According to PBEsol on HSE06 geometries, Cu on Zn's site next to Si on Zn's site in wurtzite ZnO (space group P63mc) (charge +2, spin 1/2, about C1 symmetry, nucleus: Zn with 4 O at 1.96 to 2.00 Å, 3.18 Å from the atom with the most spin) (remark: the isotropic part lacks core polarization) has an isotropic hyperfine coupling constant of ⁶⁷Zn of 0.97 MHz and a ⁶⁷Zn anisotropic hyperfine constant b (A∥ = a + 2b) of 1.59 MHz.